{"formula": "rhenium molybdenum oxide (ReMoO6)", "case": "free-standing 2D crystal", "xc": "PBEsol", "remark": "doubtful", "workfunction [eV]": 6.1}
{"formula": "ruthenium iron bromide (RuFeBr6)", "case": "free-standing 2D crystal, isotropic in-plane strain of -1.6%", "xc": "PBEsol", "remark": "doubtful", "workfunction [eV]": 5.7}
{"formula": "titanium vanadium oxide (TiVO4)", "case": "free-standing 2D crystal", "xc": "WC", "workfunction [eV]": 6.3}
{"formula": "zirconium tin selenide (ZrSnSe4)", "case": "free-standing 2D crystal", "xc": "PBE", "workfunction [eV]": 5.9}
{"formula": "HfZrSe2Te2", "case": "free-standing 2D crystal, uniaxial strain of +2% parallel to the shortest primitive vector", "xc": "WC", "workfunction [eV]": 5.1}
{"formula": "vanadium tin sulfide (VSnS4)", "case": "free-standing 2D crystal", "xc": "PBEsol", "workfunction [eV]": 5.9}
{"formula": "CuO", "case": "sheet", "xc": "rSCAN", "workfunction [eV]": 4.9}
{"formula": "Sn2TiS3Se3", "case": "sheet", "xc": "PBEsol", "remark": "doubtful", "workfunction [eV]": 5.8}
{"formula": "TiVSnS6", "case": "sheet", "xc": "PBEsol", "workfunction [eV]": 5.9}
{"formula": "NiSBr", "case": "free-standing 2D crystal, ε = +6% along the shortest lattice translation, zero transverse strain", "xc": "LDA", "workfunction [eV]": 5.6}
{"formula": "hafnium molybdenum telluride (HfMoTe4)", "case": "free-standing 2D crystal, isotropic in-plane strain of +0.8%", "xc": "LAK", "remark": "doubtful: the cells may differ in a second way, such as a distortion that only some of them made, so their differences needn't come from the stated change", "workfunction [eV]": 5.3}
{"formula": "Mo4SSeTe6", "case": "free-standing 2D crystal", "xc": "r2SCAN+D3(BJ)", "remark": "doubtful", "workfunction [eV]": 4.9}